crystal  case  functional  remark  result
amorphous-phase Ga₂O₃  Ga atom (bonded to 5 O; to 4 O without the defect; 2.60 Å from the defect) at interstitial H (charge -1; as a hydroxyl; nearest metals Ga at 2.4 Å, Ga at 2.5 Å, Ga at 2.6 Å, Ga at 2.6 Å and Ga at 2.9 Å)  HSE06 on r2SCAN geometries  such values missed their lab check; a learned potential made the glass; metals trap two of the electrons; includes a lasting rearrangement of the glass  nuclear quadrupole coupling constant C_Q of ⁷¹Ga -14.6 MHz
amorphous InGaZnO_x (In/Ga/Zn molar ratio 2/3/1)  Ga atom (bonded to 4 O; to 5 O without the defect; 3.01 Å from the defect) at an O vacancy (charge +2; the missing O was bonded to 1 In and 2 Ga; nearest metals Ga at 2.0 Å, In at 2.0 Å, Ga at 3.0 Å, Ga at 3.1 Å and Ga at 3.5 Å)  LAK on r2SCAN geometries  such values missed their lab check; a learned potential made the glass  nuclear quadrupole coupling constant C_Q of ⁷¹Ga -25.7 MHz
a-InGaO (In:Ga = 2:1)  Ga atom (bonded to 5 O; 3.58 Å from the defect) at interstitial H (charge -1; as H on metal; nearest metals In at 1.9 Å, In at 2.3 Å, Ga at 3.0 Å, Ga at 3.1 Å and In at 3.2 Å)  LAK on r2SCAN geometries  such values missed their lab check; a learned potential made the glass; usually not the lowest form at this charge  nuclear quadrupole coupling constant C_Q of ⁷¹Ga 14.0 MHz
amorphous InGaZnO_x (In/Ga/Zn molar ratio 1/3/6)  Ga atom (with a share of the trapped electrons; neighbours O at 1.87, 1.89 and 2.01 Å; nearest metal Zn at 2.66 Å; 1.46 Å from the defect) at an O vacancy with one H 2.3 Å away (charge -1; as H on metal; the missing O was bonded to 1 Ga and 3 Zn; the metals nearest to the vacant site are Ga at 1.5 Å, Zn at 1.7 Å, Zn at 1.7 Å, Zn at 2.6 Å and In at 3.4 Å)  HSE06 on r2SCAN geometries  such values missed their lab check; a learned potential made the glass; metals trap two of the electrons, and in HSE06 such forms are almost never as stable as charge +1  nuclear quadrupole coupling constant C_Q of ⁷¹Ga -21.5 MHz; electric-field-gradient (EFG) asymmetry η 0.69
amorphous Ga-Zn oxide (Ga:Zn = 5:1)  Ga atom (bonded to 5 O; 3.37 Å from the defect) at interstitial H (charge -1; as a hydroxyl; nearest metals Ga at 2.4 Å, Ga at 2.6 Å, Ga at 2.7 Å, Zn at 3.0 Å and Ga at 3.2 Å)  LAK on r2SCAN geometries  such values missed their lab check; a learned potential made the glass; metals trap two of the electrons  nuclear quadrupole coupling constant C_Q of ⁷¹Ga 16.9 MHz
a-GaZnO (Ga:Zn = 1:2)  Ga atom (bonded to 4 O; 2.99 Å from the defect) at interstitial H (charge +1; as a hydroxyl; nearest metals Zn at 2.5 Å, Zn at 2.5 Å, Zn at 2.5 Å, Zn at 2.8 Å and Zn at 2.8 Å)  HSE06 on r2SCAN geometries  such values missed their lab check; a learned potential made the glass  nuclear quadrupole coupling constant C_Q of ⁷¹Ga -14.4 MHz
amorphous In-Ga oxide (In:Ga = 1:5)  Ga atom (neighbours O at 1.81, 1.84, 1.85 and 1.88 Å; nearest metal Ga at 2.99 Å; 2.52 Å from the defect) at interstitial H (charge +1; as a hydroxyl; nearest metals Ga at 2.3 Å, Ga at 2.5 Å, Ga at 2.7 Å, In at 2.9 Å and In at 3.1 Å)  HSE06 on r2SCAN geometries  such values missed their lab check; a learned potential made the glass  nuclear quadrupole coupling constant C_Q of ⁷¹Ga 20.4 MHz; electric-field-gradient (EFG) asymmetry η 0.47
a-InGaO (In:Ga = 1:2)  Ga atom (with a share of the trapped electrons; neighbours O at 1.90, 1.91 and 1.95 Å; nearest metal In at 2.69 Å; 1.46 Å from the defect) at an O vacancy holding one H (charge -1; as H on metal; the missing O was bonded to 1 In and 2 Ga; nearest metals Ga at 1.5 Å, In at 1.6 Å, Ga at 2.3 Å, Ga at 3.3 Å and In at 3.4 Å)  r²SCAN  such values missed their lab check; a learned potential made the glass; metals trap two of the electrons, and in HSE06 such forms are almost never as stable as charge +1  nuclear quadrupole coupling constant C_Q of ⁷¹Ga -18.5 MHz; electric-field-gradient (EFG) asymmetry η 0.79
a-GaZnO (Ga:Zn = 1:1)  Ga atom (bonded to 4 O; 2.50 Å from the defect) at an O vacancy (charge 0; the missing O was bonded to 2 Ga and 1 Zn; nearest metals Zn at 1.5 Å, Ga at 1.6 Å, Ga at 2.5 Å, Zn at 3.0 Å and Ga at 3.3 Å)  LAK on r2SCAN geometries  such values missed their lab check; a learned potential made the glass  nuclear quadrupole coupling constant C_Q of ⁷¹Ga 19.8 MHz
amorphous In-Ga-Zn oxide (In:Ga:Zn = 2:1:2)  Ga atom (bonded to 5 O; to 4 O without the defect; 3.01 Å from the defect) at an O vacancy (charge +2; the missing O was bonded to 2 In, 1 Ga and 1 Zn; nearest metals Ga at 2.1 Å, Zn at 2.4 Å, In at 2.4 Å, In at 2.7 Å and Ga at 3.0 Å)  r²SCAN  such values missed their lab check; a learned potential made the glass; includes a lasting rearrangement of the glass  nuclear quadrupole coupling constant C_Q of ⁷¹Ga -13.3 MHz; electric-field-gradient (EFG) asymmetry η 0.57
a-GaZnO (Ga:Zn = 2:1)  Ga atom (bonded to 5 O; 3.51 Å from the defect) at an O vacancy (charge +2; the missing O was bonded to 3 Ga; nearest metals Ga at 2.0 Å, Ga at 2.5 Å, Ga at 3.1 Å, Ga at 3.5 Å and Ga at 3.5 Å)  LAK on r2SCAN geometries  such values missed their lab check; a learned potential made the glass  nuclear quadrupole coupling constant C_Q of ⁷¹Ga 21.5 MHz
amorphous InGaZnO_x (In/Ga/Zn molar ratio 1/3/2)  Ga atom (bonded to 5 O; to 4 O without the defect; 2.81 Å from the defect) at an O vacancy (charge +2; the missing O was bonded to 1 In and 2 Ga; nearest metals In at 2.2 Å, Ga at 2.4 Å, Ga at 2.8 Å, Ga at 2.9 Å and Zn at 3.0 Å)  HSE06 on r2SCAN geometries  such values missed their lab check; a learned potential made the glass; the sign means little, as η is near 1  nuclear quadrupole coupling constant C_Q of ⁷¹Ga 14.5 MHz